{"compound": "delta′-NbN", "space_group": "P63/mmc", "system": "Sn substituting for Nb, 1 in 18", "method": "r²SCAN", "a-axis length [Å]": 2.979, "unit-cell parameter c [Å]": 5.631, "avg. dopant–NN distance (6 neighbors) [Å]": 2.362, "relative change in mean atomic volume [%]": 1.513}